Simulation summary

PET-MAD (a learned potential) run on O hopping along CH2(for O)-Ge(for Si⁴⁺)-CH2(for O) in amorphous SiO2, model B (around 1: Si-O-Si 117° and 130°) at -2.1% strain finished: energy difference for the hop (final minus initial) = 0.207 eV, migration barrier Em = 4.19 eV
PET-MAD (a learned potential) run on atom of aluminum moving across linkage 21 (Si²⁺-O-Si⁴⁺, bond angle of 150 degrees) at the -1.2%-strained model B interface between Si(001) and SiO2 finished: energy difference for the hop (final minus initial) = 0.773 eV, migration barrier Em = 1.06 eV
PET-MAD (a learned potential) run on O hopping along O-Si⁴⁺-O at a Si(110)/SiO2 interface, model H (around 10: Si-O-Si 122° and 120°) finished: energy difference for the hop (final minus initial) = 0.444 eV, migration barrier Em = 1.37 eV
PET-MAD (a learned potential) run on Si diffusion via the O–Si⁴⁺–O path around site 32 in a-SiO2 model E (∠Si–O–Si = 120° and 133°, strain ε = +1.0%) finished: energy difference for the hop (final minus initial) = 0.432 eV, migration barrier Em = 1.16 eV
HSE06 (VASP, on a learned potential's structure, mesh: 3) run on elementary O diffusion step along Si⁰→Si²⁺→CH2 (CH2-for-O substitution) at the interface of SiO2 with (001)-oriented silicon (model A, entry 12, 2.33 Å Si–Si bond, 138° Si–O–Si angle) finished: energy difference for the hop (final minus initial) = 1.23 eV, migration barrier Em = 3.31 eV
HSE06 run on C migrating along the Si⁰–Si³⁺–O path at the Si(110)/SiO2 interface (model A, entry 62, Si–Si distance 2.34 Å, Si–O–Si angle 150°) under -3.5% strain finished: energy difference for the hop (final minus initial) = 3.58 eV, migration barrier Em = 3.63 eV
PET-MAD (a learned potential) run on C migration along the NH–Si⁴⁺–NH path (each NH replacing O) at the Si(001)/SiO2 interface under +2.0% strain (model A, around site 4, Si–O–Si angles of 126° and 162°) finished: energy difference for the hop (final minus initial) = 0.771 eV, migration barrier Em = 2.42 eV
HSE06 (CP2K, on a learned potential's structure) run on B hopping along Si⁰-Si²⁺-O at a Si(001)/SiO2 interface, model A (entry 34: Si-Si 2.38 Å, Si-O-Si 142°) finished: energy difference for the hop (final minus initial) = -0.147 eV, migration barrier Em = 0 eV
PET-MAD (a learned potential) run on Sb hopping along Si⁰-Si²⁺-O at a Si(001)/SiO2 interface, model A (entry 34: Si-Si 2.38 Å, Si-O-Si 142°) finished: energy difference for the hop (final minus initial) = -0.224 eV, migration barrier Em = 0.364 eV
PET-MAD (a learned potential) run on B hopping along Si⁰-Ge(for Si³⁺)-NH(for O) at a Si(110)/SiO2 interface, model A (entry 1: Si-Si 2.33 Å, Si-O-Si 125°) finished: energy difference for the hop (final minus initial) = -1.58 eV, migration barrier Em = 0.66 eV
PET-MAD (a learned potential) run on H hopping along Si⁰-Si³⁺-CH2(for O) at a Si(110)/SiO2 interface, model H (entry 24: Si-Si 2.31 Å, Si-O-Si 133°) at +3.0% strain finished: energy difference for the hop (final minus initial) = 0.0582 eV, migration barrier Em = 1.34 eV
HSE06 (CP2K, on a learned potential's structure) run on interfacial S hop in Si(110)/SiO2 (strain +4.0%, model D, entry 17, path Si1+ → Si1+ → O, Si-Si = 2.40 Å, Si-O-Si = 128 deg) finished: energy difference for the hop (final minus initial) = 2.73 eV, migration barrier Em = 4.11 eV
PET-MAD (a learned potential) run on N hopping along O-Si⁴⁺-O at a Si(111)/SiO2 interface, model A (around 2: Si-O-Si 117° and 120°) finished: energy difference for the hop (final minus initial) = -0.0806 eV, migration barrier Em = 2.12 eV
PET-MAD (a learned potential) run on O hopping along Si⁰-Si²⁺-SiH2(for O) at a thick Si(001)/SiO2 interface, model F (entry 52: Si-Si 2.33 Å, Si-O-Si 155°) finished: energy difference for the hop (final minus initial) = -0.375 eV, migration barrier Em = 2.02 eV
PET-MAD (a learned potential) run on Be hopping along Si⁰-Si³⁺-O at a Si(001)/SiO2 interface, model A (entry 5: Si-Si 2.33 Å, Si-O-Si 131°) finished: energy difference for the hop (final minus initial) = -1.16 eV, migration barrier Em = 0.0748 eV
HSE06 run on Si(001)/SiO2 interface model A with Se migrating along the 140° Si3+–O–Si4+ linkage across site 12 finished: energy difference for the hop (final minus initial) = 0.029 eV, migration barrier Em = 1.42 eV
PET-MAD (a learned potential) run on Ge diffusion along the Si²⁺-O-Si⁴⁺ path (across 15, Si-O-Si bond angle 142°) at a rough SiO2/Si(001) interface strained by -6.0% finished: energy difference for the hop (final minus initial) = 0.537 eV, migration barrier Em = 1.07 eV
PET-MAD (a learned potential) run on Li hopping along O-Si⁴⁺-P(for O) in amorphous SiO2, model E (around 19: Si-O-Si 120° and 133°) finished: energy difference for the hop (final minus initial) = 0.335 eV, migration barrier Em = 0.465 eV
PET-MAD (a learned potential) run on O → Si⁴⁺ → NH hop of S in a-SiO2 model A (NH on the O site, around 28, Si-O-Si 126°, 147°) finished: energy difference for the hop (final minus initial) = -0.926 eV, migration barrier Em = 2.64 eV
PET-MAD (a learned potential) run on S hopping along Sn(for Si¹⁺)-Se(for O)-Si⁴⁺ at a Si(111)/SiO2 interface, model C (across 20: Si-O-Si 135°) finished: energy difference for the hop (final minus initial) = -0.0543 eV, migration barrier Em = 0.951 eV
PET-MAD (a learned potential) run on B hopping along Si²⁺-N(for O)-Si⁴⁺ at a Si(001)/SiO2 interface, model B (across 28: Si-O-Si 158°) finished: energy difference for the hop (final minus initial) = 0.085 eV, migration barrier Em = 1.57 eV
r2SCAN (VASP, relaxed, test path: True) run on S migration along the Sn–Se–Ge path at the Si(111)/SiO2 interface, with Sn, Se and Ge replacing Si¹⁺, O and Si⁴⁺, respectively (model C, across 20, Si–O–Si angle 135°) finished: energy difference for the hop (final minus initial) = 0.0627 eV, migration barrier Em = 0.984 eV
PET-MAD (a learned potential) run on As hopping along Si²⁺-Si²⁺-O at a Si(110)/SiO2 interface, model A (entry 42: Si-Si 2.34 Å, Si-O-Si 145°) finished: energy difference for the hop (final minus initial) = -1.19 eV, migration barrier Em = 0.379 eV
PET-MAD (a learned potential) run on P hopping along Si⁰-C(for Si³⁺)-O at a Si(110)/SiO2 interface, model A (entry 19: Si-Si 2.37 Å, Si-O-Si 139°) at -2.0% strain finished: energy difference for the hop (final minus initial) = -0.00720 eV, migration barrier Em = 0.564 eV